HSEsol run on Zn3Ni4Mn2(100) surface (C2/m), slab thickness = 11.2 Å finished: density of states within about 0.2 eV of the Fermi level = 0.331 states/eV per atom, spin polarisation near the Fermi level = -19.64 %, largest spin moment on one atom = 4.224 μB